interstitial O in an Mo(110)-electroded amorphous SiO2 stack with an areal O excess of 1.8 nm⁻² (1.4 Å from the outermost electrode layer at interface 2, areal density 8.9×10¹³ cm⁻²) was studied in HSE06 (remark: one site in one model; includes a wider rearrangement of the stack; not checked against measurements), where its defect formation energy at the electrode Fermi level, referenced to O2 molecules equals -4.05 eV.
H interstitial in a Pt(111)/monoclinic HfO2(010)/Pt(111) stack (at a distance of 8.8 Å from the surface atomic plane of the electrode at interface 2, within monoclinic HfO2, areal concentration 9.4×10¹³ cm⁻²) was studied in LAK (remark: one site in one model; run without spin; only one void was searched; not checked against measurements), where its defect formation energy at the electrode Fermi level, referenced to H2 molecules equals 0.67 eV.
Within HSE06, interstitial O in an W(110)-electroded amorphous Al2O3 stack with an areal O excess of 6.2 nm⁻² (interface 1, 8.6 Å from the electrode's outermost plane, within the amorphous Al2O3, 8.8×10¹³ per cm²) (remark: one site in one model; includes a wider rearrangement of the stack; a lone defect's would differ; only one void was searched; not checked against measurements) is found to have a defect formation energy at the electrode Fermi level, referenced to O2 molecules of -3.53 eV.
an O vacancy in a stack of monoclinic HfO2(010) between Mo(110) electrodes with 5.6 more O per nm² (1.7 Å from the electrode's outer plane at interface 2, at a site bonded to 2 Hf + 2 Mo, 9.4×10¹³ per cm²) was studied in r2SCAN (remark: one site in one model; not checked against measurements), where its defect formation energy at the electrode Fermi level, referenced to O2 molecules equals 4.49 eV, its O scavenging energy with the electrode interior taking up this site's O interstitially (negative = energy gain) equals 3.64 eV and its energy change on moving this site's O atom to the closer interface (negative if energetically favorable) equals 0.51 eV.